r2SCAN+rVV10 gives YRu2GeSi(100) surface [#107] (6.2 Å thick layer) a near-Fermi-level density of states (DOS, window half-width ≈ 0.2 eV) of 0.646 states/eV per atom. r2SCAN+SOC gives Hf5Ru6Sn(001) surface [#71] (13.6 Å thick layer) a near-Fermi-level density of states (DOS, window half-width ≈ 0.2 eV) of 0.489 states/eV per atom. r2SCAN+D3(BJ)-ATM predicts that TlSe-type InGaSe2 has a near-Fermi-level density of states (DOS, window half-width ≈ 0.2 eV) of 0.079 states/eV per atom. HSE06 predicts that TiCoAgAl [#99] has a near-Fermi-level density of states (DOS, window half-width ≈ 0.2 eV) of 0.639 states/eV per atom and a ⟨vF⟩ of 3.172 10⁵ m/s. SCAN+rVV10 gives an ultrathin sheet of Hf2Ti2Se7Te [#6] (2-layer) a near-Fermi-level density of states (DOS, window half-width ≈ 0.2 eV) of 0.193 states/eV per atom. LDA predicts that CrRh2(0001) surface [#194] (12.7 Å thick layer) has a near-Fermi-level density of states (DOS, window half-width ≈ 0.2 eV) of 0.788 states/eV per atom. HSE06 predicts that SrCo2Sb2(101) surface [#139] (12.0 Å thick layer) has a near-Fermi-level density of states (DOS, window half-width ≈ 0.2 eV) of 0.183 states/eV per atom, a spin polarisation in the vicinity of the Fermi level of 25.73 % and a largest local spin magnetic moment μ_spin of 1.950 Bohr magnetons. r2SCAN predicts that a slab model of the (001) surface of Mg5In2Sn2 (~12 Å thick, indexed on the ordered crystal's axes) (remark: doubtful) has a near-Fermi-level density of states (DOS, window half-width ≈ 0.2 eV) of 0.358 states/eV per atom. optB86b-vdW predicts that SrPdAl3(100) surface [#107] (8.7 Å thick layer) (remark: doubtful) has a near-Fermi-level density of states (DOS, window half-width ≈ 0.2 eV) of 0.495 states/eV per atom. HSE06 predicts that BaLa5Sb6(010) surface [#12] (6.9 Å thick layer) has a near-Fermi-level density of states (DOS, window half-width ≈ 0.2 eV) of 0.601 states/eV per atom. r2SCAN+SOC predicts that ZrAuZn2(110) surface [#225] (6.7 Å thick layer) has a near-Fermi-level density of states (DOS, window half-width ≈ 0.2 eV) of 0.537 states/eV per atom. HSE06 gives Co2AlSi(110) surface [#225] (7.9 Å thick layer) a near-Fermi-level density of states (DOS, window half-width ≈ 0.2 eV) of 0.319 states/eV per atom, a spin polarisation in the vicinity of the Fermi level of 10.88 % and a largest local spin magnetic moment μ_spin of 1.165 Bohr magnetons. r2SCAN gives La3RhPt2In3 [#189] a near-Fermi-level density of states (DOS, window half-width ≈ 0.2 eV) of 0.729 states/eV per atom. r2SCAN+rVV10 predicts that Cs2TlMnCl6(110) surface [#225] (14.9 Å thick layer) has a near-Fermi-level density of states (DOS, window half-width ≈ 0.2 eV) of 0.161 states/eV per atom, a spin polarisation in the vicinity of the Fermi level of 100 % and a largest local spin magnetic moment μ_spin of 4.226 Bohr magnetons. PBEsol gives AuAsTe4(010) surface [#12] (6.3 Å thick layer) (remark: doubtful) a near-Fermi-level density of states (DOS, window half-width ≈ 0.2 eV) of 0.321 states/eV per atom. r2SCAN+SOC gives the (110) surface of LaYGa2 [P4/mmm] (15.3 Å film) a near-Fermi-level density of states (DOS, window half-width ≈ 0.2 eV) of 0.523 states/eV per atom.